First-principles data

A (0001) slab of SrIn₂Bi₂ (P6₃/mmc) was studied in r2SCAN+rVV10, where its vacuum work function equals 4.15 eV.

Within r2SCAN+rVV10, a (101̄) slab of CuS₂Br₆ (P1̄) is found to have a vacuum work function of 5.93 eV.

A (120) slab of Ti₈ON₃ (P2/m) was studied in DFT-r2SCAN, where its vacuum work function equals 3.07 eV.

Within DFT-r2SCAN, a (310) slab of Zr₂NbSi₂ (P4/mbm) is found to have a vacuum work function of 4.03 eV.

The (2-1-16) surface of CrTi3Te6 (R-3) was studied in DFT-r2SCAN, where its vacuum work function equals 4.78 eV.

Within DFT-r2SCAN, a (110) slab of Sc₁₂Ni₆Si (Im3̄) is found to have a vacuum work function of 3.63 eV.

The (150) surface of LaAg4Ga2 (Cmmm) was studied in DFT-PBEsol, where its vacuum work function equals 4.04 eV.

Within DFT-PBEsol, a (101) slab of Ir₃Si (I4/mcm) is found to have a vacuum work function of 5.18 eV.

Within DFT-r2SCAN, a (103) slab of ErMnAl (Imma) is found to have a vacuum work function of 3.59 eV.

Within r2SCAN+rVV10, a (110) slab of PdGe₂ (Pnnm) is found to have a vacuum work function of 4.49 eV.

Within DFT-r2SCAN, a (0001) slab of LaMg₂Bi₂ (P3̄m1) is found to have a vacuum work function of 3.01 eV.

Within r2SCAN+rVV10, a (112̄0) slab of Bi₃In₃Se₈ (R3̄m) is found to have a vacuum work function of 4.46 eV.

A (010) slab of Hf₂CuSi₄ (Cmcm) was studied in DFT-r2SCAN, where its vacuum work function equals 4.21 eV.

The (331) surface of Co2MnSn (Fm-3m) was studied in r2SCAN+rVV10, where its vacuum work function equals 4.36 eV.

A (101̄2) slab of V₂CAs (P6₃/mmc) was studied in DFT-r2SCAN, where its vacuum work function equals 3.74 eV.

A (101̄7) slab of UHf₄C₅ (R3̄m) was studied in DFT-r2SCAN, where its vacuum work function equals 3.49 eV.